formula, system, functional, remark, result
"free-standing ZrO2 slab (parent phase: monoclinic P21/c, orientation: (011), cation layers: 8)", with 1 NH3 taken up on each face per 38 Å² cell, r²SCAN+rVV10, not checked against measurements, "surface energy (mean of both faces, relative to the crystal and free NH3 at 0 K) 1.1 J/m2; energy relative to the bulk monoclinic (P21/c) phase and free NH3 at 0 K 324.9 meV per cation; energy change from the bare film (per NH3 taken up, negative if favorable) -1.666 eV"
"substrate-free HfO2 film with a thickness of 6 cation layers, cut parallel to the (001) plane of the polar Pca21 crystal", "polar axis c, at +3% biaxial strain, with 1 × (OH⁻ added on the positive face and H⁺ added on the negative face) per 28 Å² cell", HSE06 on r²SCAN+rVV10 geometries, not checked against measurements, "surface energy (mean of both faces, relative to the equally strained crystal and free H2O at 0 K) 1.2 J/m2; energy relative to the bulk monoclinic (P21/c) phase without strain and free H2O at 0 K 508.6 meV per cation; energy of the equally strained crystal that it was cut from relative to the bulk monoclinic (P21/c) phase without strain 149.7 meV per cation"
"substrate-free Hf0.5Zr0.5O2 film 6 cation layers thick, cut parallel to the (100) plane of the antipolar Pbca crystal", "indexed on a 10.0 × 5.2 × 5.1 Å cell, Hf and Zr in alternate planes, with 2 H2O taken up on each face per 27 Å² cell", r²SCAN+rVV10, this method missed its lab check, "surface energy (mean of both faces, relative to the crystal and free H2O at 0 K) -0.1 J/m2; energy change from the bare film (per H2O taken up, negative if favorable) -1.924 eV"